First-principles data

GGA-PBE predicts that Al₂NP (#156) has a B0 of 111 GPa. GGA-PBE gives Zr₃ScN₄ (#221) a formation energy referenced to the Fm3̄m phases of ZrN and ScN of -29.16 meV per atom. WC predicts that rutile RuO₂ (P = 1.5 GPa) has a near-Fermi-level density of states (DOS, window half-width ≈ 0.2 eV) of 0.551 states/eV per atom. WC gives TaNiSi (#216) a calculated band-gap energy of 0.00 eV. PET-OMAD-S (machine-learned potential) gives K3NaI4 (Pm-3m) a B0 of 13 GPa. LDA predicts that W₂IrAg (#25) has a near-Fermi-level density of states (DOS, window half-width ≈ 0.2 eV) of 0.656 states/eV per atom and an average Fermi velocity of 3.969 10⁵ m/s. GGA-PBE predicts that rock-salt CaS (#225) ((111) biaxial strain, ε = +0.8%) has a calculated band-gap energy of 2.27 eV. In experiments on unstrained CaS (Fm-3m), the band gap is 4.41 eV. GGA-PBEsol predicts that rock-salt LaS (Fm-3m) (+3% biaxial strain in the (001) plane, other dimensions held) has a mean nearest-neighbour (NN) spacing of 2.903 Å, a distance from sulfur to the closest atom in its first coordination shell of 2.903 Å and a distance from sulfur to the furthest atom in its first coordination sphere of 2.990 Å.